When the neutral O interstitial (Oᵢ) in FeNi₃B₄ (Pm) (32-atom cell) is calculated with DFT (PBEsol), the largest shift of a host atom is 0.389 Å.

When a RbKS₃(100) slab (Cmc2₁) (11.0 Å film) is calculated with r2SCAN meta-GGA, the ionization potential is 4.79 eV.

We ran DFT-LDA on YBiI₆ (R3) and found that its elastic constant C13 is 6.50 GPa, its elastic constant C33 is 22.05 GPa, its elastic constant C44 is 7.04 GPa and its Poisson's ratio (Hill average) is 0.253.

We ran DFT (PBE) on PdNiSi₂ (Pmn2₁) and found that its lattice constant a is 3.411 Å, its lattice constant b is 5.430 Å, its lattice constant c is 5.923 Å, its density is 6.699 g/cm³, its mean distance to the nearest neighbour is 2.358 Å and its shortest distance between two atoms is 2.357 Å.

We ran DFT (PBEsol) on ordered MoAs₁.₅P₀.₅ (Cm) and found that its density of states within about 0.4 eV of the Fermi level is 0.343 states/eV per atom and its energy of mixing from MoP2 and MoAs2 in the C2/m structure is 0.237 meV/atom.

When Be-site Cu (CuBe) in beryllium difluoride (P6₂22) (1 in 9) is calculated with PBE0 (remark: doubtful), the theoretical widest gap near the Fermi level is 5.803 eV.

When the (110) surface of V2MnCo (P4/mmm) (4.0 Å film) is calculated with r2SCAN meta-GGA (remark: doubtful: it includes the strain energy of another functional's geometry), the surface energy is 2.62 J/m².

We ran DFT-LDA on a nanosheet of BiSbSe₃ and found that its electron affinity is 5.05 eV.

When an ordered Cd₀.₅Zn₀.₅O(010) slab (Cm) (6.8 Å film) is calculated with DFT (PBE), the surface energy is 0.71 J/m².

We ran r2SCAN meta-GGA on a Zr₃N₂(0001) slab (R-3c) (10.4 Å film) and found that its density of states within about 0.2 eV of the Fermi level is 0.666 states/eV per atom.

We ran r²SCAN+rVV10 on a neutral vacant Fe site (VFe) in iron tribromide (R-3) (under -2.4% of biaxial strain in the (0001) plane, 32-atom cell) and found that its theoretical widest gap near the Fermi level is 0.606 eV and its theoretical gap between filled and empty levels is 0.046 eV.

We ran optB86b-vdW on WMo₂S₆ (Cm) and found that its theoretical band gap is 0.82 eV.

When neutral Ga on the Al site (GaAl) (site 2 of 3) in ordered Ga₀.₅Al₀.₅N (P3m1) (48-atom cell, from the pure elements) is calculated with PET-OMat-S (machine-learned potential), the defect formation energy is 1.88 eV.

When a (11-20) film of AgAl (about 9 Å thick, with Sn for the outermost Al) is calculated with revPBE+D3, the work function is 3.91 eV.

When a (001) film of Sr2CuO4 (about 12 Å thick (on the ordered crystal's own axes), with Ca for the outermost Sr) is calculated with DFT-LDA, the largest spin moment on one atom is 0.015 μB.

When Ge3Si3N8 (Pm) is calculated with HSEsol, the theoretical widest gap near the Fermi level is 4.944 eV and the theoretical gap between filled and empty levels is 4.944 eV.